Computed values

At the DFT-LDA level, Al5 As5 In1 Sb1 [Pm, No. 6] shows an energy of mixing from InAl5Sb6 and InAl5As6 in the Pm structure of 19.68 meV/atom.

According to DFT (PBEsol), the (101̄0) face of F6 Mg1 Zn2 [P3̄1m, No. 162] (13.3 Å film) has a surface energy of 0.7 J/m².

According to DFT (r2SCAN), Zn substituting for Ag in Ag2GaAl4 [R-3m] (1 in 8) has a substitution energy of 0.3 eV.

According to TASK, the (001) face of Ni4 Pd1 S8 [F4̄3m, No. 216] (14.2 Å film) has a computed band gap of 0.0 eV.

According to HISS, the (110) face of H1 N1 Zr1 [F4̄3m, No. 216] (5.3 Å film) has an electron affinity of 3.0 eV.

According to DFT (r2SCAN), neutral Ni on the Co site (Ni_Co) (site 1 of 3) in Co3 Ni3 Pd1 [I4mm, No. 107] (35-atom cell) has a density of states within about 0.4 eV of the Fermi level of 0.971 states/eV per atom, a spin polarisation near the Fermi level of -70.17 %, a net spin moment of the cell of 39.98 μB and a largest spin moment on one atom of 2.072 μB.

At the r²SCAN+rVV10 level, a neutral vacancy on the Nb sublattice (V_Nb) in F6 Fe1 Nb1 [Fm3̄m, No. 225] (32-atom cell) (remark: doubtful: the run may have ended in a false, metastable or unconverged electronic or spin state) shows a density of states within about 0.4 eV of the Fermi level of 0.269 states/eV per atom and a spin polarisation near the Fermi level of -99.48 %.

At the DFT (r2SCAN) level, V substituting for Nb (site 2 of 2) in TaNb2N3 [Imm2] (1 in 8) shows a density of states within about 0.4 eV of the Fermi level of 0.107 states/eV per atom.

According to DFT (r2SCAN), the (110) face of Nb1 Rh1 Zr2 [P4/mmm, No. 123] (9.3 Å film) has a mean distance to the nearest neighbour of 2.769 Å, a distance between the film's outermost nuclei of 7.146 Å and a shortest distance between two atoms of 2.696 Å.

According to rev-vdW-DF2, an atomically thin sheet of S1 Se1 W1 [Pnma, No. 62] (1 layer) (remark: doubtful: it includes the strain energy of another functional's geometry) has a formation energy of -0.7 eV per atom.

At the r²SCAN+SOC level, a Re dopant on a Pt site (Re_Pt) (site 1 of 2) in D024 TiPt₃ (1 in 24) (remark: doubtful: the average over energy may be far from the value at the Fermi level itself, and can even change the other way) shows a density of states within about 0.4 eV of the Fermi level of 0.478 states/eV per atom.

According to DFT (r2SCAN), a neutral Ga-on-B antisite in In2GaBAs4 [Pmm2] (32-atom cell, from the pure elements) has a formation energy of -2.0 eV.